Simulation summary

With r2SCAN meta-GGA, we obtain for YScMn2Si2C in Cm, no. 8 an occupied Si 3p band center relative to the Fermi level of -3.35 eV, a 2p orbital population per C atom (occupied states) of 3.4 and an occupied C 2p band center relative to the Fermi level of -3.53 eV.